We ran RPBE on Cu-for-Si substitution at the CSL interface of tetragonal MoSi₂(110) and TiN(111) (Ti-terminated) (one impurity atom per 0.71 nm², near-coincidence match of 4:9 surface cells, in-plane rotation 0.1°, misfit accommodated by straining TiN 0.9% and 0.6%) (remark: the same calculation in r2SCAN missed its lab check; an idealized interface, with no sites tried inside the TiN; the conductor would break within itself first) and found that its Rice-Wang change in work of separation per solute atom, solute on the MoSi₂ fracture surface (negative if embrittling) is -0.60 eV.
When an O atom (bonded to 2 In and 2 Zn; 3.33 Å from the defect) at an O vacancy holding one H (charge +1; as H on metal; the missing O was bonded to 3 In and 1 Zn; nearest metals Zn at 2.0 Å, In at 2.2 Å, In at 2.5 Å, In at 2.5 Å and In at 3.6 Å) in non-crystalline In–Ga–Zn oxide with [In]:[Ga]:[Zn] = 3:1:2 is calculated with r2SCAN (remark: not checked against measurements; a learned potential made the glass; without the cell's charged background, about 0.2 eV higher per unit of positive charge; with the core hole its sign may differ), the initial-state contribution to the O 1s binding energy shift from the average over O atoms in the defect-free film is 0.43 eV and the defect-induced initial-state shift in the O 1s binding energy of the same atom is 0.07 eV.
We ran PBEsol on tetragonal LiGe (space group I4₁/amd) (after r2SCAN structural relaxation) and found that its ballistic conductance per unit area across the (001) plane is 0.379 ×10¹⁵ S/m², its ballistic conductance per unit area across the (100) plane is 0.423 ×10¹⁵ S/m², its ballistic conductance per unit area across the (110) plane is 0.439 ×10¹⁵ S/m², its ballistic conductance per unit area across the (101) plane is 0.423 ×10¹⁵ S/m² and its ballistic conductance per unit area across the (111) plane is 0.439 ×10¹⁵ S/m².
When the reaction cyclo[CH(SiH3)CHCHCHCH]* → cyclo[CH(SiH2)CHCHCHCH]* + H* on Si-terminated C54-TiSi2(111) is calculated with r2SCAN+rVV10//rev-vdW-DF2 (remark: the same calculation in rev-vdW-DF2 missed its lab check), the energy barrier for the surface reaction from the adsorbed initial state is 0.10 eV and the apparent activation energy relative to the gas-phase reactant is -0.57 eV.
We ran r2SCAN+rVV10 on a C atom (in a molecule with no bond to the surface; bonded to 2 H, O and C; one of 4 alike) of intact adsorbed Si(OEt)4 on amorphous SiO₂ with a surface OH density of 4.1 nm⁻² (coverage 0.69 × 10¹⁴ cm⁻²) (remark: one small patch, and a learned potential made the glass; the surface is metastable, as it has a lower form) and found that its shortest C–H bond length is 1.09 Å, its largest bonded C–H distance is 1.10 Å, its internuclear distance of the carbon-oxygen bond is 1.44 Å, its r(C-C) is 1.51 Å and its height above the topmost non-hydrogen atom of the adsorbate-free surface is 2.2 Å.
When a surface Co atom (bonded to 7 Si, and to N of the adsorbate; 0.6 Å below the adsorbate-free surface's top heavy atom) beside intact adsorbed Co(CO)3(NO) on Si-terminated bare CoSi₂(111) surface (outermost trilayer Si-Co-Si) (coverage 0.91 × 10¹⁴ cm⁻²) is calculated with PBEsol ΔSCF on r2SCAN+rVV10 geometries (remark: its lab check passed, but had no case like this; at best metastable, as a reacted form is lower), the Co 2p3/2 relative binding energy (substrate line set to zero) is 0.02 eV.
When Rh(acac)3 adsorbed on Rh(111) precovered with 3.8 CO per nm² (1.57 nm² cell, acac: acetylacetonate) is calculated with rev-vdW-DF2, the shortest adsorbate-to-substrate C–Rh bond distance is 2.17 Å, the shortest adsorbate-to-substrate O–Rh bond distance is 2.02 Å, the r_max(C–C), adsorbate-internal bonds is 1.51 Å, the longest Rh–O bond in the adsorbed species is 2.08 Å and the longest C–O bond in the adsorbed species is 1.40 Å.
When Be on Ga's site next to O on N's site in wurtzite GaN (space group P63mc) (charge 0, C3v symmetry) is calculated with PBEsol at r2SCAN's lattice, the ⟨d(Be–N)⟩ over 3 N neighbors of the defect Be is 1.751 Å and the ⟨d(O–Ga)⟩ over 3 Ga neighbors of the defect O is 1.977 Å.